Simulation summary

According to r²SCAN, niobium antimonide (Nb3Sb) in Pm-3n has an E_form of -0.4 eV/atom.

At the r2SCAN+rVV10 level, Cd3O2Cl2 in P21/c shows an E_form of -1.3 eV/atom.